Calculated properties

[r²SCAN+rVV10] an uncharged 180° domain wall in an SnS-type monolayer of SnS, at -2% strain along the armchair axis with the other axis held, started on a row with an upper metal, two walls per 6 cells (remark: not checked against measurements; the wall may be at a saddle, and functionals differ widely): domain-wall energy per unit length (negative when stripes are favoured) = 44.43 meV/Å, peak polar displacement between the walls normalised to that of the uniformly polarised layer = 0.92
[r²SCAN+rVV10] uncharged 180° domain wall in an NbOI2-type monolayer of NbOBr2, at +2% strain along the metal-oxygen chain axis with the other axis held, started between two pairs of chains, two walls per 4 cells (remark: not checked against measurements; the wall may be at a saddle, and functionals differ widely): domain-wall energy per unit length (negative when stripes are favoured) = 0.43 meV/Å, wall width (from the steepest gradient between rows) = 4.0 Å, peak polar displacement between the walls normalised to that of the uniformly polarised layer = 1
[r²SCAN+rVV10] uncharged 180° domain wall in an SnS-type monolayer of GeS, started between two rows, two walls per 6 cells (remark: not checked against measurements; the wall may be at a saddle, and functionals differ widely): domain-wall energy per unit length (negative when stripes are favoured) = 176.70 meV/Å, peak polar displacement between the walls normalised to that of the uniformly polarised layer = 1.04